DFT results

| formula | space group | system | theory | PBEsol energy relative to the mixture of competing phases [meV atom⁻¹] |
|---|---|---|---|---|
| Be2TaB2 | I4/mmm, tetragonal | compare: mixture | PBEsol against the same mixture | 32 |
| PbP2O7 | P212121, orthorhombic | compare: mixture | PBEsol against the same mixture | 78 |
| AlRuFe2 | F-43m, cubic | compare: mixture | PBEsol against the same mixture | 143 |
| AlMg3N3 | R3m, rhombohedral | compare: mixture | PBEsol against the same mixture | 70 |
| Al2BaTeI6 | P1, triclinic | compare: mixture | PBEsol against the same mixture | 25 |
| Cu3Zr3Sb4 | I-43d, cubic | compare: mixture | PBEsol against the same mixture | 184 |
| half-Heusler SnCuMg | - | compare: mixture | PBEsol against the same mixture | -42 |
| SrIn3 | I4/mcm | compare: mixture | PBEsol against the same mixture | 38 |
| Mo3CuTe4 | P-1, triclinic | compare: mixture | PBEsol against the same mixture | 62 |
| Heusler InCu2Lu | - | compare: mixture | PBEsol against the same mixture | 36 |
| Be2CuBS4 | I-4, tetragonal | compare: mixture | PBEsol against the same mixture | 35 |
| InCu2Y | P63/mmc, hexagonal | compare: mixture | PBEsol against the same mixture | 41 |